{"formula": "monoclinic HfO2", "case": "Ni substituting for Hf (NiHf), charge +2, spin 1, about C1 symmetry, nucleus: O with 1 Ni at 2.01 Å and 3 Hf at 2.19 to 2.58 Å, 2.96 Å from the atom with the most spin", "xc": "hybrid DFT (HSE06)", "remark": "a lower, rearranged state exists", "¹⁷O principal hyperfine coupling constant (smallest in magnitude) [MHz]": -0.35, "¹⁷O principal hyperfine coupling constant (middle by magnitude) [MHz]": -2.81, "principal component of A(¹⁷O) with the largest absolute value [MHz]": -20.5, "core-polarisation term of the isotropic ¹⁷O HFCC [MHz]": 6.24}
{"formula": "amorphous InGaZnO4 (cooled at 3 K/ps)", "case": "Zn atom (bonded to 5 O; 3.22 Å from the defect) at an O vacancy (charge +2; the missing O was bonded to 1 In, 1 Ga and 1 Zn; nearest metals Ga at 2.2 Å, In at 2.3 Å, Zn at 2.3 Å, Zn at 2.7 Å and Zn at 3.2 Å)", "xc": "LAK on r²SCAN geometries", "remark": "such values missed their lab check; a learned potential made the glass", "C_Q (e²qQ/h) of ⁶⁷Zn [MHz]": -11.4}
{"formula": "Pca2₁ HfO2 with 6.25% Si on the cation sites", "case": "stress-free, one quasi-random Hf30Si2O64 cell", "xc": "r²SCAN+rVV10", "remark": "not checked against measurements", "lattice parameter a [angstrom]": 5.270, "lattice constant b [angstrom]": 4.988, "lattice constant c [angstrom]": 5.017}
{"formula": "alpha-Si3N4", "case": "Br substituting for N (BrN), on the 6c site with 3 Si neighbours at a mean 1.73 Å", "xc": "r²SCAN with HSE06 band edges", "remark": "a charge may not be stable; an unsure finite-size correction; the carriers may be the host's own; the host's gap may be too narrow", "(-3/-2) defect level above the top of the valence band [eV]": 5.86, "(-3/-2) defect level below the bottom of the conduction band [eV]": 0.28}
{"formula": "wurtzite AlN", "case": "C-H pair (C_N–H_i), charge -1, spin 1/2, about Cs symmetry, nucleus: N with 4 Al at 1.87 to 1.90 Å, 2.62 Å from the atom with the most spin", "xc": "r²SCAN on HSE06 geometries", "remark": "this charge is never the stable one", "¹⁴N nuclear quadrupole coupling constant [MHz]": 0.10, "local spin population from Voronoi analysis [electrons]": 0.032}
{"formula": "BaAl2", "sg": "Fd-3m", "case": "r2SCAN structure", "xc": "PBEsol + Boltzmann transport with a constant relaxation time", "remark": "the same calculation in r2SCAN missed its lab check on Hall coefficients for a constant mean free path; the mean Hall coefficient's sign depends on the scattering that is assumed", "weak-field ordinary Hall coefficient at 295 K [×10⁻¹⁰ m³/C]": -0.456}
{"formula": "aqueous cleavage of the Si-O bond of SiF3-OB(OH)3⁻ (a cluster model of borosilicate glass) by HF with H3O⁺", "case": "3 further explicit waters, etchant at 1 mol/L, its parts already together, associative path", "xc": "ωB97M-V/SMD//B3LYP-D4", "remark": "this method missed its lab check", "electronic energy change from the isolated reactants to intermediate 3 (adduct) [kJ/mol]": -134.0, "ΔE_elec of hydrogen-transfer TS4 relative to infinitely separated reactants [kJ/mol]": -113.4, "IM4 adduct electronic energy relative to the sum of the isolated reactant energies [kJ/mol]": -113.8, "TS5 electronic energy for the Si–O scission step referenced to the reactants at infinite separation [kJ/mol]": -99.1, "ΔE_elec of the product complex vs. separated reactants [kJ/mol]": -119.3}
{"formula": "hydroxylated monoclinic ZrO2(-111), with 4.5 bridging OH per nm²", "case": "C atom (in C6H18N3O3Zr; bonded to 3 H and N; one of 5 alike) of the adsorbed product of the step O-Zr(NMe2)3* + O3 → O-Zr(NMe2)2(NMeCH2-OOOH)* (earlier: Zr(NMe2)4 binds at O-H and loses NMe2 as HNMe2), coverage 0.75 per nm²", "xc": "r²SCAN ΔSCF on r²SCAN+rVV10 geometries", "remark": "its lab check passed, but had no case like this; the product may have lower forms", "C 1s XPS peak position on a binding-energy scale zeroed at the adsorbate-free surface's vacuum level and calibrated with one measured line [eV]": 290.45}
{"formula": "Pd2Be", "sg": "I4/mmm", "case": "(001) top surface, current along [100], single crystal with fully diffuse surfaces", "xc": "r²SCAN + a Boltzmann size-effect model", "remark": "not checked against measurements; its bulk resistivity comes from a calculation that missed its lab check", "resistivity at 295 K for a film thickness of 5 nm [uOhm cm]": 8.37, "resistivity at 295 K for a film thickness of 10 nm [uOhm cm]": 5.85, "resistivity at 295 K for a film thickness of 20 nm [uOhm cm]": 4.41}
{"formula": "the gas-phase reaction Ta(NtBu)(NMe2)3 + NH3 → Ta(NtBu)(NH2)(NMe2)2 + HNMe2", "xc": "ωB97M(2)//PBE0-D3(BJ)", "remark": "not checked against measurements", "ΔrH(298 K) [kJ/mol]": 15.1}
{"formula": "reaction Ti(Cp)* + H* → Ti* + CpH* on Al-terminated γ-TiAl(110)", "xc": "harmonic transition-state theory on r²SCAN+rVV10//rev-vdW-DF2", "remark": "the same calculation in rev-vdW-DF2 missed its lab check on barriers; the energy of spin polarization is rev-vdW-DF2's; only an estimate, as no saddle converged; the slab's lower magnetic state isn't used", "log10 of the forward rate constant in site⁻¹ s⁻¹ at 200 °C and unit coverages": -21.4, "log10 of the forward rate constant in site⁻¹ s⁻¹ at 300 °C and unit coverages": -15.3, "log10 of the forward rate constant in site⁻¹ s⁻¹ at 400 °C and unit coverages": -11.0, "log10 of the reverse rate coefficient in s⁻¹ per surface site at 300 °C, for unit coverages of the reacting species": 11.4}
{"formula": "TiO2 in the rutile structure with Al on 2 of the Ti sites and F on 2 of the O sites in 8 formula units", "case": "lowest arrangement found, stress-free, space group Cm", "xc": "HSE06 on r²SCAN+rVV10 geometries", "remark": "not checked against measurements", "calculated energy gap [eV]": 3.88}
{"formula": "Si(111) with every top Si atom bearing a single H", "case": "etch step (*Si)Ge(OH)3 + H2O(g) → *SiH + Ge(OH)4(g) (H2O breaking the last Ge-Si back bond), 1.15 nm² cell", "xc": "RPBE//r²SCAN+rVV10", "remark": "not checked against measurements", "initial-state adsorption energy E_ads (negative values indicate binding) [eV]": -0.19, "net reaction energy including product desorption, relative to the separated reactants [eV]": -0.05, "reaction energy from the separated reactants to the adsorbed products, before desorption [eV]": 0.05, "reaction energy of the product desorption step [eV]": -0.11}
{"formula": "gas-phase reaction e + SnHBr3 → SnBr3 + H⁺ + 2e", "xc": "PBE0-D3(BJ)//ωB97X-D3(BJ)", "remark": "not checked against measurements", "minimum energy thermochemically required for the reaction at 0 K [eV]": 16.30}
{"formula": "gas-phase dissociative ionization e⁻ + GaMe3(PMe3) → GaMe2(PMe3) + CH3⁺ + 2 e⁻", "xc": "ωB97M-V//ωB97X-D3(BJ)", "remark": "not checked against measurements", "minimum energy thermochemically required for the reaction at 0 K [eV]": 13.01}
{"formula": "clean (110) surface of molybdenum", "case": "O atom (bonded to C, and to Mo of the surface) of intact adsorbed Mo(CO)6, coverage 0.89 per nm²", "xc": "PBEsol ΔSCF on r²SCAN+rVV10 geometries", "remark": "not checked against measurements; partly dissociated, with a bond stretched by over 18%", "O 1s XPS chemical shift (work function of the adsorbate-free surface added) from O bound to C in gas-phase molybdenum hexacarbonyl [eV]": -3.86}
{"formula": "(110) face of bare tantalum", "case": "ordered monolayer of the phosphonic acid C12H27O3P (R-PO(OH)2 → RPO3H* + ½ H2, R = dodecyl), 5.21 molecules per nm², 2 per cell", "xc": "r²SCAN+rVV10 on rev-vdW-DF2 geometries", "remark": "not checked against measurements", "monolayer formation energy per molecule from the uncoated substrate and the vapor (negative values favorable) [eV]": -4.10, "work function of the unfunctionalized surface [eV]": 5.00}
{"formula": "gaseous Al(NEtMe)3", "case": "name: tris(ethylmethylamido)aluminium", "xc": "PBE0-D3(BJ)//ωB97X-D3(BJ)", "remark": "not checked against measurements", "adiabatic IP [eV]": 7.19}
{"formula": "pristine TiN(100)", "case": "reaction MoCl5 → MoCl4* + Cl* at a full inhibitor layer of butylphosphonic acid (bound by BuPO3H2 → PC4H10O3* + ½ H2; 5.6 per nm²), 1.78 nm² cell", "xc": "rev-vdW-DF2//r²SCAN+rVV10", "remark": "not checked against measurements; a surface atom is drawn up, over an unknown barrier; from a constrained structure, not a true saddle; the adsorbed precursor is ionized, so this holds only at about one per cell", "activation energy from the adsorbed state [eV]": 6.29}
{"formula": "H at an interstitial site in amorphous In-Ga oxide (In:Ga = 1:1 at. ratio)", "case": "180-atom sample no. 4", "xc": "DD-PBE0 + transition-state theory with r²SCAN prefactors", "remark": "a learned potential made the glass; the activation energy is too high, to judge by measurements", "log₁₀ D_q (cm² s⁻¹), q = +1, at 100 °C": -19.0, "log₁₀ D_q (cm² s⁻¹), q = +1, at 200 °C": -15.2, "log₁₀ D_q (cm² s⁻¹), q = +1, at 300 °C": -12.7, "log₁₀ D_q (cm² s⁻¹), q = +1, at 400 °C": -11.0}
{"formula": "N2O adsorbed on the clean Ru(0001) surface", "case": "coverage 0.99 per nm², intact", "xc": "r²SCAN+rVV10", "remark": "this method missed its lab check; at best metastable, as a reacted form is lower in r2SCAN+rVV10", "adsorption energy, negative when adsorption is favourable [eV]": -1.41}
{"formula": "ZB Al0.75Sc0.25N with O at 6.25% of the anion sites and charge-balancing vacancies at 2.08% of the cation sites", "case": "stress-free, one quasi-random Al35Sc12N45O3 cell", "xc": "r²SCAN+rVV10", "mean q_B(Al) [e]": 2.49, "mean q_B(Sc) [e]": 1.88, "mean q_B(N) [e]": -2.32, "mean q_B(O) [e]": -1.68}
{"formula": "AuCu3-type LaPd3", "case": "r2SCAN structure", "xc": "LAK + Boltzmann transport with a constant relaxation time", "remark": "the same calculation in r2SCAN missed its lab check on Hall coefficients for a constant mean free path", "weak-field ordinary Hall coefficient at 295 K [×10⁻¹⁰ m³/C]": 0.925}
{"formula": "interstitial C at the Σ27 35.4° asymmetric GB (1 -4 1)/(-11 -4 5) in fcc Rh", "case": "site ranked 41 of 129 from the most stable by a learned potential, 1.09 solute atoms per nm²", "xc": "DFT (r2SCAN)", "minimum C-Rh internuclear distance [angstrom]": 1.95, "Bader charge of the C solute [e]": -0.55, "V_Voronoi(C solute) [Å^3]": 9.3}